At the r2SCAN level, an In atom (neighbours O at 2.03, 2.04, 2.06 and 2.09 Å; nearest metal Ga at 3.37 Å; 2.83 Å from the defect) at an O vacancy (charge +1; the missing O was bonded to 3 In and 1 Zn; nearest metals In at 1.9 Å, Zn at 2.2 Å, In at 2.5 Å, In at 2.8 Å and In at 2.9 Å) in InGaZnO4 in a low-density amorphous state at 5.53 g/cm³ (remark: a learned potential made the glass; this form is never the stable one in HSE06) shows a net s spin on the atom (in its PAW sphere) of 0.007 electrons, a net p spin on the atom (in its PAW sphere) of 0.002 electrons and a net d spin on the atom (in its PAW sphere) of 0.001 electrons.
According to r²SCAN+rVV10, a short-circuited WSi2(001)/Hf0.5Zr0.5O2(001)/WSi2(001) capacitor with a ferroelectric Pca2_1 film and Si-terminated electrodes (8 cation planes thick, ordered alloy, tetragonal WSi2 strained to fit the film, abrupt single-domain model, polarization counted from cubic fluorite, polarized from bottom to top, with one O moved from the film's outermost layer into the electrode at the top interface, one per 53 Å², neutral cell, planes counted from the interface that the polarization points away from) (remark: not checked against measurements) has a mean cation Bader charge in cation plane 1 of 2.54 e, a mean cation Bader charge in cation plane 2 of 2.67 e, a mean cation Bader charge in cation plane 3 of 2.67 e, a mean cation Bader charge in cation plane 4 of 2.67 e, a mean cation Bader charge in cation plane 5 of 2.67 e and a mean cation Bader charge in cation plane 6 of 2.67 e.
At the RPBE-D3//r²SCAN+rVV10 level, GaMe3 adsorbed on fluorinated bixbyite In2O3(111), with 10.1 F per nm² (coverage 0.56 per nm², reacted: split into GaC2H6 (on F) and CH3 (on In), 1 Ga-C bond opened) (remark: not checked against measurements; one of several forms of this termination; other products may be lower) shows a reactive adsorption energy from the gas (negative if exothermic) of -2.03 eV.
At the RPBE//rev-vdW-DF2 level, the reaction ScCpCl* → ScCl* + (Cp)* on Sc/Si-terminated ScSi(010) (axes c < a < b) (remark: this method puts whole depositions too far uphill; the program warned about an electronic state) shows a reaction energy (each species adsorbed separately) of 0.96 eV.
According to rev-vdW-DF2, the reaction MoO2(acac)2* + O* → MoO2(CH3C(O)CC(CH3)O)(acac)* + OH* on Mo(110) (acac: acetylacetonate) has a C-H distance in the transition state (breaking bond) of 1.60 Å, a H-O distance in the transition state (forming bond) of 1.20 Å, a magnitude of the transition state's imaginary frequency (rigid slab) of 1361 cm-1, a net Bader charge on the adsorbate in the transition state of -3.52 e and a zero-point correction to the forward barrier of -0.14 eV.
According to RPBE//rev-vdW-DF2, the reaction Ti(CH3CH(CH3)O)2N* → Ti(CH3CH(CH3)O)2* + N* on N/Ti-terminated TiN(100) (remark: this method puts whole depositions too far uphill) has a reaction energy (each species adsorbed separately) of 2.67 eV.
At the PBEsol on HSE06 geometries level, the V_Ge-B_Ge associate in Ge (at the measured lattice, charge 0, spin 1/2, about Cs symmetry) (remark: sensitive to the k-mesh) shows a net spin on all the B atoms of 0.02 electrons and a net spin on all the Ge atoms of 0.98 electrons.
According to RPBE//rev-vdW-DF2, the dissociation of adsorbed CH2CH(O)CHC into adsorbed CHCH(O)CHC and H on Ir(111) (remark: not checked against measurements) has a reaction energy (each species adsorbed separately) of 0.45 eV.
According to HSE06, the Ge_Si-As_Si associate in α-quartz SiO2 (charge 0, spin 1/2, about C1 symmetry, nucleus: Ge with 4 O at 1.71 to 1.75 Å, part of the defect, 3.0 Å from the atom with the most spin) (remark: this charge is never the stable one; the isotropic part lacks core polarization) has a principal ⁷³Ge hyperfine value (smallest in size) of 8.47 MHz, a principal ⁷³Ge hyperfine value (middle in size) of 8.86 MHz and a principal ⁷³Ge hyperfine value (largest in size) of 9.66 MHz.
At the PBEsol ΔSCF on r²SCAN+rVV10 geometries level, a surface Co atom (bonded to 7 Si, and to Si of the adsorbate; 0.5 Å below the adsorbate-free surface's top heavy atom; one of 2 alike) beside reacted trisilylamine (split into H7NSi3 (on Co and Si), H (on Co) and H (on Co and Si)) on bare CoSi2(111), ending in a Si-Co-Si trilayer (coverage 0.91 per nm²) (remark: its lab check passed, but had no case like this; other products may be lower) shows a core-level Co 2p3/2 binding-energy shift (relative to the substrate's own line) of 0.29 eV.
At the ωB97M-V//ωB97X-D3(BJ) level, gaseous TaCl4(NC4H8) (name: tetrachloro(pyrrolidino)tantalum) shows a change in the cation's energy on relaxing from the neutral's geometry of -1.12 eV and a change in the anion's energy on relaxing from the neutral's geometry of -0.34 eV.
At the rev-vdW-DF2 level, N2H4/θ-TaN(0001) with a full monolayer of NH on the next-layer N positions (coverage 1.12 per nm², intact) (remark: not checked against measurements; an idealized termination) shows an adsorption energy (negative if bound) of -0.31 eV.